First-principles data

Task: estimate the r²SCAN+rVV10//rev-vdW-DF2 result for the reaction cyclo[C(CCH)CHCHCHCHCH]* → cyclo[C(CCH)CCHCHCHCH]* + H* on Mo(110) precovered with 10.7 O per nm² (1.12 nm² cell) (remark: the same calculation in rev-vdW-DF2 missed its lab check on clean surfaces' barriers; the layer rearranges into a higher form than its reference, and a lower one may exist; the layer has a lower arrangement that the search missed).
Answer: activation energy (E_a) relative to the adsorbed reactant state 1.43 eV